Calculated properties

formula; symmetry; theory; lowest optical phonon at the zone centre (negative if imaginary) [cm⁻¹]
cubic In₂LiRu; #225; PBEsol; 147.1